Calculations on monoclinic Ag2In2STe2Se (C2) with DFT (r2SCAN) yield a formation energy per atom of -0.4 eV/atom.
With rev-vdW-DF2, we obtain for Al_{Mo} in a sheet of NbMoS4 (under +4% of biaxial strain in its plane, 25% Al) a vacuum work function of 6.2 eV.
Calculations on V_{P}× (next to 3 Cu) in hexagonal Ca2AuCuP2 (P-6m2) (24-atom cell, from the pure elements) with OFR2 (remark: doubtful: it includes the strain energy of another functional's geometry) yield a defect formation enthalpy ΔH_f of 3.8 eV.
Calculations on triclinic ZrNb5C5 (P-1) with DFT (r2SCAN) yield a N(E) within ~0.4 eV of E_F of 0.358 states/eV per atom.
With r2SCAN-L, we obtain for tetragonal La4ZnCdAs8 (I-42m) (remark: doubtful: it includes the strain energy of another functional's geometry) a mixing enthalpy with respect to P-4m2 La2ZnAs4 and P-4m2 La2CdAs4 of 9.692 meV/atom.
Calculations on V_{Ga}× (site 7 of 7) in monoclinic InGa7PSb7 (Cm) (32-atom cell) with hybrid DFT (HSE06) yield a calculated largest energy gap near the Fermi level of 0.513 eV and a calculated HOMO-LUMO energy gap ΔE_HL of 0.000 eV.
Calculations on V_{Sb}× (site 3 of 6) in monoclinic Ga2Al2AsSb3 (Cm) (48-atom cell, from the pure elements) with DFT (LDA) (remark: doubtful: it includes the strain energy of another functional's geometry) yield a defect formation enthalpy ΔH_f of 3.1 eV.
Calculations on the (11-20) surface of Cr2RhN (R3m) (6.7 Å film) with DFT-PBEsol (remark: doubtful) yield a magnetic moment per atom of 0.1 μB per atom.